Task: estimate the r²SCAN result for Zn8In3Ga5O20 (space group R3m).
Answer: D_calc 6.16 g/cm³, decomposition energy (negative if stable) 34 meV per atom and E_coh 4.33 eV atom⁻¹

Experiment gives ThC (Fm-3m) a density of 10.67 g/cm³ (cubic, theoretical) and a cohesive energy of 1435 kJ/mol, or 7.436 eV per atom (heats of formation).
Task: estimate the r2SCAN+rVV10 result for rock-salt ThC (space group Fm-3m, cubic).
Answer: D_calc 10.60 g/cm³, E_coh 7.46 eV atom⁻¹ and electronic DOS g(EF) 0.411 per eV per atom

Task: estimate the r²SCAN result for monoclinic ThCaSi2 (space group C2/c, monoclinic).
Answer: D_calc 5.68 g/cm³, decomposition energy (negative if stable) 58 meV per atom, E_coh 4.95 eV atom⁻¹ and electronic DOS g(EF) 0.48 per eV per atom

Q: What does r²SCAN give for orthorhombic Hf3Lu2 (space group Cmcm, orthorhombic)?
A: The D_calc is 11.94 g/cm³, the decomposition energy (negative if stable) is 36 meV per atom, the E_coh is 5.51 eV atom⁻¹ and the electronic DOS g(EF) is 0.94 per eV per atom.